DFT results

CaHfCl6 in P-31c
functional: r2SCAN+rVV10
electron DOS effective mass: 13 mₑ
conduction band effective density of states Nc at 300 K: 1.1e+21 cm⁻³
CB1–CB2 separation: 0.00 eV
hole effective mass: 2.0 mₑ
density of states effective mass of holes: 2.8 mₑ
valence band effective density of states Nv at 300 K: 1.2e+20 cm⁻³

C18H14Cl2N2Pt in C2/c
functional: r2SCAN+rVV10
energy above the ground-state hull: 206 meV atom⁻¹
cohesive energy of the solid: 5.21 eV/atom
density: 2.26 g/cc
SOC-corrected formation energy: -0.074 eV/atom

Ca3Pd7Au2 in R-3m
functional: DFT (r2SCAN)
E_form: -0.62 eV/atom

CaZn(SO4)2 in C2/m
functional: DFT (r2SCAN)
first-order pressure coefficient of the electronic gap: 76.7 meV/GPa
theoretical dE_g/d ln V: -4.65 eV
theoretical derivative of the smallest direct gap with respect to ln V: -6.21 eV
incompressibility K: 60.7 GPa

K2Se5 in P212121
functional: r2SCAN+rVV10
C44: 7.2 GPa
C55: 8.7 GPa
C66: 9.0 GPa

Sr4PbCeO8 in P2/m
functional: DFT (r2SCAN)
n(Ce 4f) per atom summed over filled states: 0.9
band center ε_4f − E_VBM of occupied Ce states: -0.70 eV
n(O 2p) per atom summed over filled states: 5.1
band center ε_2p − E_VBM of occupied O states: -1.26 eV

Mg3Au4Ga2 in C2/m
functional: DFT (r2SCAN)
theoretical band-gap energy: 0.00 eV

Zr4TiCo in P4/mcc
functional: DFT (r2SCAN)
modulus of the titanium nuclear quadrupole coupling e²Qq/h: 26.2 MHz
Ti NQR frequency ν_NQR (highest line): 5.62 MHz
electric field gradient Vzz at Co: 1.32 ×10²¹ V/m²
asymmetry parameter η of the Co EFG tensor: 0.00
modulus of the cobalt nuclear quadrupole coupling e²Qq/h: 13.4 MHz
Co NQR frequency ν_NQR (highest line): 2.87 MHz

Rb3ZnF6 in I4/m
functional: DFT (r2SCAN)
volume: 18.1 A^3/atom

KWF6 in Immm
functional: r2SCAN+U
volume: 23.4 A^3/atom

CaCu3Mn2Ru2O12 in C2/m
functional: r2SCAN+U
dNN(Cu–O): 1.93 Å
dNN(Ru–O): 1.94 Å
dNN(Mn–O): 1.95 Å
dNN(Ca–O): 2.55 Å

PbSeO3 in P21/m
functional: DFT (r2SCAN)
C44: 12.7 GPa
C55: 23.3 GPa
C66: 12.4 GPa
C15: 4.7 GPa
C25: 6.5 GPa
C35: 8.4 GPa

Ti2NiAl in I4/mmm
functional: DFT (r2SCAN)
C11: 206 GPa
C12: 105 GPa
C13: 108 GPa
C33: 172 GPa
C44: 108 GPa
C66: 61.1 GPa

K3PaV2Se6 in C2/m
functional: r2SCAN+rVV10 shifted to the HSE06 gap
static index of refraction (electronic only): 2.42
ion-clamped dielectric constant: 5.87
index of refraction n for 589 nm light: 2.70
zero-frequency electronic birefringence Δn(0): 0.280
birefringence at 589 nm: 0.515
direct optical absorption onset E_onset at 1 μm⁻¹: 2.27 eV

Ca2RuCu3Ga4 in P-4m2
functional: DFT (r2SCAN)
density of states at the Fermi energy: 0.37 per eV per atom

Ca8RhBi2 in C2/m
functional: DFT (r2SCAN)
site-resolved magnetic moment (Rh): 0.17 μ_B

WMnAl in I4mm
functional: DFT (r2SCAN)
(ρλ)_max (worst transport axis): 25.4 ×10⁻¹⁶ Ω m²

Cs2TlCuF6 in I4/mmm
functional: r2SCAN+U
net magnetic moment μ: 0.00 μ_B/atom

Ta2V3Si in P63/mmc
functional: DFT (r2SCAN)
E_form: -0.37 eV/atom

Zn3SnF8 in Cm
functional: r2SCAN + spin-orbit coupling
hole-band spin splitting: 5 meV
conduction-band spin splitting: 6 meV
k-linear conduction-band spin-splitting coefficient: 0.11 eV Å

SrAl2Te4 in I422
functional: r2SCAN+rVV10
effective mass of electrons in the (001) plane: 0.33 mₑ
electron effective mass along the c axis: 0.27 mₑ

Ca4PtCu in C2/c
functional: DFT (r2SCAN)
hyperbolic window width: 0.00 eV
average imaginary part of the interband relative permittivity (800–2500 nm): 38

Sr2Pd3Sn2 in C2/m
functional: DFT (r2SCAN)
absorption cross section per particle volume (C_abs/V) for a small sphere immersed in water, 400 to 700 nm: 22 μm²/μm³
absorption cross section per particle volume (C_abs/V) for a small sphere immersed in water, 700 to 1350 nm: 5.6 μm²/μm³

CrP4 in Cc
functional: DFT (r2SCAN)
E_form: -0.32 eV/atom